DD-r²SCANH with spin-orbit coupling predicts that Pb4SiS6 (Cc) has an excess of the least direct gap over the band gap by DD-r2SCANH of 0.24 eV.

r²SCAN predicts that Sc$_{3}$CBi (Pm$\bar{3}$m, No. 221) has a shear modulus of 72 GPa and a Young's modulus of 175 GPa.

r²SCAN+rVV10 predicts that the (11$\bar{2}$0) surface plane of Hg$_{2}$TeS (R3m, No. 160) has an ionization potential of 5.37 eV.

r²SCAN predicts that SrCaTiNbO6 (F-43m) has a volume of 12.3 Å³ per atom.

r²SCAN predicts that the (111) surface plane of C15 CaPd$_{2}$ has a surface energy of 1.23 J/m².

an independent-particle absorption spectrum (r²SCAN+rVV10, shifted to HSE06's gap) predicts that Cu$_{4}$TiSe$_{4}$ (I$\bar{4}$2m, No. 121) has a computed height of the onset of absorption above the band gap of 0.38 eV, a birefringence at 589 nm of 0.094 and a refractive index at 589 nm of 3.65.

GGA-PBEsol gives Ir$_{3}$Sn$_{7}$ (Im$\bar{3}$m, No. 229) a net moment of 0.00 μB per atom.

HSE predicts that InNb$_{3}$O$_{9}$ (P2$_{1}$/m, No. 11) has a computed band gap of 4.02 eV.